DFT results

When Zn2TeS (P-4m2) is calculated with DFT-PBEsol, the shear sound speed (polycrystalline) is 2.325 km s⁻¹ and the Debye temperature (elastic) is 270.7 K.

When TiMoC (I-4m2) is calculated with DFT-PBEsol, the N(E) within ~0.2 eV of EF is 0.582 states/eV per atom, the isotropic shear modulus μ (Hill approximation) is 103.4 GPa, the Hill-averaged Young's modulus is 266.7 GPa, the C11 is 471.6 GPa, the C12 is 115.5 GPa and the C13 is 127.2 GPa.